Computed values

compound & case & theory & remark & defect segregation energy with respect to bulk MgO (negative = bound) [eV] \\
\hline
diffusion of the O vacancy along the Σ5 (210)[001] symmetric tilt grain boundary in rock-salt MgO & charge 0 & r2SCAN & not checked against measurements; not relaxed in its magnetic state & -0.63 \\